DFT results

[DFT-PBEsol] K2MgCl4 (space group I4/mmm): ΔHf = -1.97 eV per atom
[rev-vdW-DF2] Sn4S3Se5 (space group Pm, monoclinic): harmonic mean of the directional hole effective masses = 0.721 m_e
[DFT-PBE] NbWS3Se (space group P3m1, trigonal), neutral W antisite on the Se site (W(Se)), 24 atoms/cell: N(E) within ~0.4 eV of EF = 0.462 states/eV per atom
[DFT-PBEsol] HfPtGe2 (space group Pmn21, orthorhombic), (100) slab, t_film = 5.7 Å: work function = 4.45 eV
[PET-MAD-S 1.6 (machine-learned potential)] Pd4ZnAl (space group Pmn21, orthorhombic), (100) slab, t_film = 4.1 Å: surface energy = 1.62 J/m²
[DFT-PBE] WPt (space group Pmma, orthorhombic), (001) slab, t_film = 15.0 Å: mean nearest-neighbour distance = 2.737 Å, film thickness (nucleus to nucleus) = 13.02 Å, min. internuclear distance = 2.708 Å
[PET-OMAD-S (machine-learned potential)] Sn4S5Te2Se (space group Pm, monoclinic) (remark: doubtful: it includes the strain energy of another functional's geometry): ΔHf = -0.30 eV per atom
[DFT (LDA)] PtAs2, (001) film, about 11 Å thick, with Bi for the outermost As: N(E) within ~0.2 eV of EF = 0.482 states/eV per atom